Calculated properties

IrK4S4 in C2/m by vdW-DF-cx (remark: not the ground state) => near-Fermi-level density of states (DOS, window half-width ≈ 0.2 eV) 0.554 states/eV per atom, near-E_F spin polarization -62.32 %, largest atomic spin magnetic moment 1.111 μ_B
FeCoSe3 in Cmc21 by GGA-PBEsol (remark: doubtful) => near-Fermi-level density of states (DOS, window half-width ≈ 0.2 eV) 0.484 states/eV per atom
Au3SO4F in P-43m by GGA-PBEsol => near-Fermi-level density of states (DOS, window half-width ≈ 0.2 eV) 0.424 states/eV per atom
ScMg2As2 in P-3m1 by HSE06+D3(BJ) => near-Fermi-level density of states (DOS, window half-width ≈ 0.2 eV) 0.346 states/eV per atom
Ge3Si3C4 in R3m by r²SCAN => near-Fermi-level density of states (DOS, window half-width ≈ 0.2 eV) 0.216 states/eV per atom
In7Te in Fm-3m, -1.5% uniaxial deformation along [110] by HSE (remark: doubtful: the k-mesh, or the interpolation on it, may be too coarse) => near-Fermi-level density of states (DOS, window half-width ≈ 0.2 eV) 0.403 states/eV per atom, E(ε) − E(0) -0.824 meV/atom, σ (uniaxial, tension positive) 0.420 GPa
AgSb2Te4 in R-3m by r2SCAN+D3(BJ) (remark: doubtful) => near-Fermi-level density of states (DOS, window half-width ≈ 0.2 eV) 0.427 states/eV per atom
GaZnRhIr in F-43m by GGA-PBEsol => near-Fermi-level density of states (DOS, window half-width ≈ 0.2 eV) 0.249 states/eV per atom, Fermi-surface average of v_F 8.981 10⁵ m/s, Voigt–Reuss–Hill shear modulus 100.4 GPa, VRH-averaged elastic modulus E 263.1 GPa, elastic tensor component C11 336.8 GPa, elastic tensor component C12 177.2 GPa